{"formula": "Hf3S2Se2Te2", "sg": "No. 5", "xc": "HSE06+D3", "avg. interlayer spacing [Å]": 6.604}